Simulation summary

| Crystal | System | Functional | Remark | Change in defect formation energy at -1.5% volumetric strain under hydrostatic deformation, charge state +1, Fermi level at the VBM [meV] | Change in defect formation energy at +1.5% volumetric strain under hydrostatic deformation, charge state +1, Fermi level at the VBM [meV] | Formation enthalpy change of the defect in charge state +1 with -2% equibiaxial strain in the (001) plane, Fermi energy at the valence-band edge [meV] | Formation enthalpy change of the defect in charge state +1 with +2% equibiaxial strain in the (001) plane, Fermi energy at the valence-band edge [meV] | Formation energy change ΔE_form at the VBM for defect charge +1 (uniaxial stress ∥ [100], -1% strain) [meV] | Formation energy change ΔE_form at the VBM for defect charge +1 (uniaxial stress ∥ [100], +1% strain) [meV] |
|---|---|---|---|---|---|---|---|---|---|
| α-Al2O3 | substitutional lead impurity at the aluminum site, global-minimum configuration found for each charge state | DFT-HSE06 | not checked against measurements | 307 | -298 | 790 | -525 | 136 | -95 |